First-principles data

With HSE06, we obtain for Ag3VO4 (space group C2/c) a calculated bandgap of 2.06 eV.
Calculations on Na5Te3 (space group Fmmm) with HSE06 yield a calculated bandgap of 0.07 eV.
Calculations on hafnia (space group P6_3/mmc) with HSE06 yield a calculated bandgap of 6.43 eV. In the lab, HfO2 (amorphous) shows a band gap of 5.7 eV (electron energy loss spectroscopy).
With r²SCAN, we obtain for Sr4CaPtHg2 (space group Fmmm) a calculated bandgap of 0.00 eV.
Calculations on CrTaF7 (space group Imma) with r2SCAN+rVV10 yield a calculated bandgap of 0.74 eV.
With HSE06, we obtain for K5CuO2Te (space group P4/mmm) a calculated bandgap of 2.56 eV.
With r2SCAN+U+rVV10, we obtain for CrO(PO4) (space group P4/n) a calculated bandgap of 1.81 eV.
Calculations on TiNbMo (space group Fmm2) with PBE yield a calculated bandgap of 0.00 eV.
With HSE06, we obtain for Cs3Pt2 (space group R-3c) a calculated bandgap of 0.00 eV.
With r²SCAN, we obtain for B2 TaRu (space group Pm-3m) (no spin) a calculated bandgap of 0.00 eV.
Calculations on Na2PtS2 (space group Cmc21) with r2SCAN+rVV10 yield a calculated bandgap of 1.41 eV.
Calculations on LaAsO3 (space group Pnma) with HSE06 yield a calculated bandgap of 4.23 eV.